{"compound": "a free-standing (101) film of 2 cation layers cut from polar orthorhombic (Pmn21) HfO2", "system": "indexed on a 3.4 × 5.1 × 3.8 Å cell, bare, faces named by its polarization as cut", "method": "r²SCAN+rVV10", "remark": "not checked against measurements", "energy of the uncleaved crystal above the bulk monoclinic phase (space group P21/c) [meV per cation]": 109.9}